{"compound": "Br3 In1 Sn1", "space_group": "No. 161", "method": "r²SCAN+rVV10", "magnetic moment [μB/atom]": 0.00}